Within r²SCAN, LaGd5Al6O18 in P21/m is found to have a density of 7.27 g/cm³, an energy above competing phases of 9 meV/atom and a cohesive energy of 6.80 eV/atom.
Co2NiSn3 in Cmmm was studied in r²SCAN, where its density equals 8.66 g/cm³, its energy above competing phases equals 36 meV/atom, its cohesive energy equals 4.02 eV/atom and its states at Fermi level equals 0.31 per eV per atom.
Within derived from a search for surface states (r2SCAN), CuBeAl2GeAs3S2 in C222 is found to have a share of the crystal's semilocal gap that the face keeps of 100 %.
Within r²SCAN, TaNb11Si11B(121) in Imm2 is found to have a surface energy of 1.84 J/m2.
Ca2PtTiO6 in P2_1/c was studied in r2SCAN+rVV10, where its energy of formation equals -2.67 eV/atom.
Ag8BeAl7O16 in R-3m was studied in r²SCAN, where its density equals 6.32 g/cm³, its energy above competing phases equals 55 meV/atom, its cohesive energy equals 5.09 eV/atom and its states at Fermi level equals 0.24 per eV per atom.
Ho3Pt2(221) in P4/mbm was studied in r²SCAN, where its work function equals 3.22 eV.
Within r2SCAN+rVV10, GeTa4Te4(120) in Ibam is found to have a surface energy of 0.17 J/m2.
Within r²SCAN, Hf19C12Te5 in P-62m is found to have a shear modulus of 88 GPa and a Young's modulus of 223 GPa.
Sc2GaHfSe6 in C2/m was studied in r2SCAN+rVV10, where its energy of formation equals -1.50 eV/atom.
As measured, BAsO4 (tetragonal, I-4) has a density of 3.64 g/cm³ (298 K). Within r²SCAN, boron arsenate in C222_1 is found to have a density of 3.74 g/cm³ and a cohesive energy of 5.21 eV/atom.
ZrTe in P-3m1 was studied in r²SCAN, where its net moment equals 0.00 μB/atom.
AgScZrTiTe6 in P312 was studied in r²SCAN, where its net moment equals 0.00 μB/atom.
CmN in Fm-3m was studied in r²SCAN, where its largest atomic moment equals 6.52 μB, its magnetisation equals 2.55 T, its size of the spin polarisation at Fermi level equals 53 % and its lead of parallel spins over the best other order equals 14.9 meV per magnetic atom.
Within r²SCAN, a neutral O monovacancy (V_O) in PbZrO4 in I4_1/a (O-rich) is found to have a defect formation energy of 1.58 eV.
CrTa16Mo7O48 in P-1 was studied in r2SCAN+U (remark: the magnetic order is undecided), where its largest atomic moment equals 3.17 μB, its magnetisation equals 0.08 T and its lead of parallel spins over the best other order equals -10 meV per magnetic atom.
MnP-type palladium monosilicide(013) was studied in r2SCAN+rVV10, where its work function equals 4.73 eV.
LiScS2 in R-3m was studied in r²SCAN, where its net moment equals 0.00 μB/atom.
bismuth indate in R3c was studied in PBEsol, where its net moment equals 0.00 μB/atom.
Within r²SCAN, fergusonite lutetium orthoniobate is found to have a bulk modulus of 162 GPa.
Fe6GeB2 in Immm was studied in r²SCAN, where its largest atomic moment equals 2.64 μB, its magnetisation equals 1.78 T, its size of the spin polarisation at Fermi level equals 42 % and its lead of parallel spins over the best other order equals 85 meV per magnetic atom.
Within r²SCAN, CoNi3Pt2 in C2/m is found to have an energy of formation of -0.07 eV/atom.
ZnIn3P4 in P-43m was studied in r2SCAN+rVV10, where its shear modulus equals 24 GPa and its Young's modulus equals 65 GPa.
Within r²SCAN, the (112) surface of HfTa2Co2CuInSn2 in Imm2 (no spin) (remark: may be polar) is found to have a surface energy of 2.13 J/m2.